{"formula": "melt-quenched amorphous InGaZnO4 (quench rate 270 K/ps)", "case": "O atom (bonded to 2 In and 2 Zn; 3.87 Å from the defect) at interstitial H (charge +1; as a hydroxyl; nearest metals Ga at 2.3 Å, Zn at 2.5 Å, Zn at 2.7 Å, In at 2.8 Å and In at 3.5 Å)", "xc": "HSE06 on r²SCAN geometries", "remark": "such values missed their lab check; a learned potential made the glass; includes a lasting rearrangement of the glass", "¹⁷O C_Q [MHz]": -2.14}
{"formula": "amorphous In-Ga-Zn oxide (In:Ga:Zn = 2:1:2)", "case": "O atom (bonded to 2 In and 1 Ga at 1.81 to 2.13 Å), defect-free, quenched sample 4", "xc": "r2SCAN meta-GGA", "remark": "such values missed their lab check; a learned potential made the glass", "¹⁷O C_Q [MHz]": 5.33, "electric-field-gradient (EFG) asymmetry η": 0.78}
{"formula": "a-InZnO (In:Zn = 2:1)", "case": "O atom (bonded to 3 In and 1 Zn; 3.59 Å from the defect) at an O vacancy holding one H (charge +1; as H on metal; the missing O was bonded to 3 In and 1 Zn; nearest metals Zn at 2.2 Å, In at 2.2 Å, In at 2.3 Å, In at 2.3 Å and Zn at 3.4 Å)", "xc": "HSE06 on r²SCAN geometries", "remark": "such values missed their lab check; a learned potential made the glass", "¹⁷O C_Q [MHz]": 3.51}
{"formula": "amorphous oxide with a metal composition of In:Ga:Zn = 4:1:1", "case": "O atom (neighbours Zn at 1.94 Å (which has 4 O), Zn at 1.95 Å (4 O), In at 2.02 Å (3 O); 2.99 Å from the defect) at an O vacancy holding one H (charge -1; as H on metal; the missing O was bonded to 3 In and 1 Ga; nearest metals In at 2.2 Å, In at 2.2 Å, Ga at 2.6 Å, In at 2.9 Å and In at 3.0 Å)", "xc": "r2SCAN meta-GGA", "remark": "such values missed their lab check; a learned potential made the glass; metals trap two of the electrons, and in HSE06 such forms are almost never as stable as charge +1; includes a lasting rearrangement of the glass; the sign means little, as η is near 1", "¹⁷O C_Q [MHz]": 4.09, "electric-field-gradient (EFG) asymmetry η": 0.95}
{"formula": "amorphous In2O3 (a-In2O3)", "case": "O atom (bonded to 5 In; to 4 In without the defect; 3.98 Å from the defect) at interstitial H (charge +1; as a hydroxyl; nearest metals In at 2.6 Å, In at 2.6 Å, In at 2.9 Å, In at 3.0 Å and In at 3.2 Å)", "xc": "HSE06 on r²SCAN geometries", "remark": "such values missed their lab check; a learned potential made the glass", "¹⁷O C_Q [MHz]": -2.06}
{"formula": "a-GaZnO (Ga:Zn = 1:2)", "case": "O atom (bonded to 1 Ga and 3 Zn at 1.87 to 2.14 Å), non-defective cell, melt-quench realization 1", "xc": "HSE06 on r²SCAN geometries", "remark": "such values missed their lab check; a learned potential made the glass", "¹⁷O C_Q [MHz]": 3.40}
{"formula": "amorphous oxide with a metal composition of In:Ga:Zn = 3:1:1", "case": "O atom (bonded to 3 In and 1 Zn at 1.98 to 2.46 Å), non-defective cell, melt-quench realization 3", "xc": "HSE06 on r²SCAN geometries", "remark": "such values missed their lab check; a learned potential made the glass", "¹⁷O C_Q [MHz]": 2.94}
{"formula": "amorphous oxide with a metal composition of In:Ga:Zn = 2:2:1", "case": "O atom (bonded to 4 In; 3.54 Å from the defect) at interstitial H (charge +1; as a hydroxyl; nearest metals In at 2.3 Å, In at 2.6 Å, In at 2.7 Å, In at 2.7 Å and Ga at 3.0 Å)", "xc": "r2SCAN meta-GGA", "remark": "such values missed their lab check; a learned potential made the glass; includes a lasting rearrangement of the glass", "¹⁷O C_Q [MHz]": 1.55, "electric-field-gradient (EFG) asymmetry η": 0.84}
{"formula": "a-InZnO (In:Zn = 5:1)", "case": "O atom (of a hydroxyl; neighbours In at 2.10 Å (which has 4 O), In at 2.29 Å (6 O), In at 2.38 Å (6 O); H at 1.002 Å; 1.0 Å from the defect) at interstitial H (charge +1; as a hydroxyl; nearest metals In at 2.5 Å, In at 2.7 Å, In at 2.8 Å, In at 2.8 Å and In at 2.9 Å)", "xc": "r2SCAN meta-GGA", "remark": "such values missed their lab check; a learned potential made the glass; the sign means little, as η is near 1", "¹⁷O C_Q [MHz]": 4.26, "electric-field-gradient (EFG) asymmetry η": 0.97}
{"formula": "amorphous In-Ga-Zn oxide (In:Ga:Zn = 5:1:6)", "case": "O atom (bonded to 1 Ga and 3 Zn; 3.40 Å from the defect) at interstitial H (charge -1; as H on metal; nearest metals Zn at 1.6 Å, In at 2.0 Å, Zn at 3.0 Å, Ga at 3.1 Å and Zn at 3.2 Å)", "xc": "r2SCAN meta-GGA", "remark": "such values missed their lab check; a learned potential made the glass; usually not the lowest form at this charge", "¹⁷O C_Q [MHz]": 4.09, "electric-field-gradient (EFG) asymmetry η": 0.49}
{"formula": "a-InZnO (In:Zn = 1:3)", "case": "O atom (bonded to 4 Zn at 1.98 to 2.10 Å), non-defective cell, melt-quench realization 2", "xc": "HSE06 on r²SCAN geometries", "remark": "such values missed their lab check; a learned potential made the glass", "¹⁷O C_Q [MHz]": 5.36}
{"formula": "amorphous In-Ga-Zn oxide (In:Ga:Zn = 4:2:3)", "case": "O atom (bonded to 2 In and 1 Ga at 1.79 to 2.19 Å), defect-free, quenched sample 6", "xc": "r2SCAN meta-GGA", "remark": "such values missed their lab check; a learned potential made the glass", "¹⁷O C_Q [MHz]": -4.35, "electric-field-gradient (EFG) asymmetry η": 0.75}
{"formula": "a-GaZnO (Ga:Zn = 1:5)", "case": "O atom (bonded to 2 Ga and 2 Zn; 3.09 Å from the defect) at an O vacancy (charge 0; the missing O was bonded to 1 Ga and 3 Zn; nearest metals Zn at 1.3 Å, Zn at 1.6 Å, Zn at 1.8 Å, Ga at 2.3 Å and Zn at 3.3 Å)", "xc": "LAK on r²SCAN geometries", "remark": "such values missed their lab check; a learned potential made the glass", "¹⁷O C_Q [MHz]": 3.11}
{"formula": "amorphous In-Ga oxide (In:Ga = 1:5)", "case": "O atom (bonded to 3 Ga at 1.85 to 1.92 Å), defect-free, quenched sample 2", "xc": "r2SCAN meta-GGA", "remark": "such values missed their lab check; a learned potential made the glass", "¹⁷O C_Q [MHz]": 4.01, "electric-field-gradient (EFG) asymmetry η": 0.60}
{"formula": "amorphous oxide with a metal composition of In:Ga:Zn = 3:1:2", "case": "O atom (bonded to 3 In and 1 Zn; 2.85 Å from the defect) at interstitial H (charge +1; as a hydroxyl; nearest metals Zn at 2.5 Å, Ga at 2.5 Å, In at 2.6 Å, In at 2.8 Å and In at 2.9 Å)", "xc": "LAK on r²SCAN geometries", "remark": "such values missed their lab check; a learned potential made the glass", "¹⁷O C_Q [MHz]": 1.48}
{"formula": "amorphous oxide with a metal composition of In:Ga:Zn = 1:1:4", "case": "O atom (bonded to 2 Ga and 2 Zn; to 2 Ga and 1 Zn without the defect; 3.07 Å from the defect) at an O vacancy holding one H (charge -1; as H on metal; the missing O was bonded to 1 In and 3 Zn; nearest metals Ga at 1.5 Å, In at 1.8 Å, Zn at 2.5 Å, Zn at 2.6 Å and Zn at 3.3 Å)", "xc": "r2SCAN meta-GGA", "remark": "such values missed their lab check; a learned potential made the glass; metals trap two of the electrons, and in HSE06 such forms are almost never as stable as charge +1", "¹⁷O C_Q [MHz]": -2.97, "electric-field-gradient (EFG) asymmetry η": 0.34}
{"formula": "amorphous In-Ga-Zn oxide (In:Ga:Zn = 1:2:1)", "case": "O atom (bonded to 2 In and 1 Ga at 1.81 to 2.11 Å), defect-free, quenched sample 4", "xc": "HSE06 on r²SCAN geometries", "remark": "such values missed their lab check; a learned potential made the glass", "¹⁷O C_Q [MHz]": 4.74}
{"formula": "amorphous oxide with a metal composition of In:Ga:Zn = 1:3:2", "case": "O atom (bonded to 1 In and 2 Ga; 2.89 Å from the defect) at an O vacancy holding one H (charge -1; as H on metal; the missing O was bonded to 3 Ga; nearest metals Ga at 1.4 Å, In at 2.1 Å, Zn at 2.4 Å, Ga at 3.3 Å and Ga at 3.4 Å)", "xc": "r2SCAN meta-GGA", "remark": "such values missed their lab check; a learned potential made the glass; metals trap two of the electrons, and in HSE06 such forms are almost never as stable as charge +1", "¹⁷O C_Q [MHz]": -5.51, "electric-field-gradient (EFG) asymmetry η": 0.81}
{"formula": "amorphous oxide with a metal composition of In:Ga:Zn = 1:4:1", "case": "O atom (bonded to 1 In, 1 Ga and 1 Zn; 2.90 Å from the defect) at an O vacancy holding one H (charge +1; as H on metal; the missing O was bonded to 3 Ga; nearest metals Ga at 1.8 Å, Ga at 2.3 Å, Ga at 2.8 Å, Ga at 3.0 Å and Ga at 3.1 Å)", "xc": "HSE06 on r²SCAN geometries", "remark": "such values missed their lab check; a learned potential made the glass", "¹⁷O C_Q [MHz]": 5.85}
{"formula": "a-GaZnO (Ga:Zn = 5:1)", "case": "O atom (bonded to 3 Ga; 3.15 Å from the defect) at an O vacancy holding two H (charge +2; as one H on metal and a hydroxyl; the missing O was bonded to 3 Ga; nearest metals Ga at 1.8 Å, Ga at 1.9 Å, Ga at 2.2 Å, Ga at 3.4 Å and Ga at 3.7 Å)", "xc": "HSE06 on r²SCAN geometries", "remark": "such values missed their lab check; a learned potential made the glass", "¹⁷O C_Q [MHz]": 6.01}
{"formula": "amorphous In-Ga-Zn oxide (In:Ga:Zn = 2:1:3)", "case": "O atom (bonded to 2 In, 1 Ga and 1 Zn at 1.97 to 2.28 Å), defect-free, quenched sample 1", "xc": "HSE06 on r²SCAN geometries", "remark": "such values missed their lab check; a learned potential made the glass", "¹⁷O C_Q [MHz]": -2.82}
{"formula": "amorphous oxide with a metal composition of In:Ga:Zn = 2:1:1", "case": "O atom (bonded to 2 In and 1 Ga; 3.48 Å from the defect) at interstitial H (charge +1; as a hydroxyl; nearest metals Zn at 2.6 Å, In at 2.6 Å, In at 2.6 Å, Zn at 3.0 Å and Ga at 3.0 Å)", "xc": "r2SCAN meta-GGA", "remark": "such values missed their lab check; a learned potential made the glass", "¹⁷O C_Q [MHz]": 5.05, "electric-field-gradient (EFG) asymmetry η": 0.57}
{"formula": "amorphous oxide with a metal composition of In:Ga:Zn = 1:1:2", "case": "O atom (bonded to 1 Ga and 2 Zn; 2.46 Å from the defect) at interstitial H (charge -1; as H on metal; nearest metals Zn at 1.7 Å, Zn at 1.9 Å, In at 2.2 Å, Zn at 2.7 Å and Ga at 3.5 Å)", "xc": "HSE06 on r²SCAN geometries", "remark": "such values missed their lab check; a learned potential made the glass; usually not the lowest form at this charge", "¹⁷O C_Q [MHz]": 3.69}
{"formula": "amorphous oxide with a metal composition of In:Ga:Zn = 1:3:6", "case": "O atom (bonded to 1 Ga and 2 Zn; 2.95 Å from the defect) at an O vacancy (charge 0; the missing O was bonded to 1 Ga and 3 Zn; nearest metals Ga at 1.6 Å, Zn at 1.6 Å, Zn at 1.9 Å, Zn at 2.5 Å and Zn at 3.3 Å)", "xc": "r2SCAN meta-GGA", "remark": "such values missed their lab check; a learned potential made the glass", "¹⁷O C_Q [MHz]": 3.92, "electric-field-gradient (EFG) asymmetry η": 0.79}